PBE gives NaYZr2O6 (space group Amm2, No. 38) (under 1.5 GPa) a longest center-to-vertex distance in the Na coordination polyhedron of 2.412 Å and a ΔV/V of -1.211 %.

GFN1-xTB (tight binding) gives SiGe (space group Cm, No. 8) a hole effective mass mh* harmonically averaged over directions of 0.171 m0.

rSCAN gives Pd3Zn3SnGe (space group Pm, No. 6) (remark: doubtful: it includes the strain energy of another functional's geometry) a formation energy of -0.3 eV atom⁻¹.

PBE+U predicts that Rb2FeAs2O7 (space group Cc, No. 9) has a mean atomic volume of 21 Å3/atom.

PBE predicts that InNaSe (space group P4/mmm, No. 123) has a formation energy of -0.5 eV atom⁻¹.

AM05 gives CaCoNiP2 (space group I-4m2) (on the lattice of CaCoNiAs2) a DOS within ~0.2 eV of EF of 0.853 states/eV per atom.

r2SCAN predicts that CdS (space group R3m) has a theoretical direct gap Eg,dir of 1.487 eV. In the lab, CdS (P63mc) shows a band gap of 2.4 eV (295 K).

SCAN gives K3TaO8 (space group I-42m) (-0.8% biaxial strain in the (001) plane) a theoretical band gap Eg of 3.8 eV.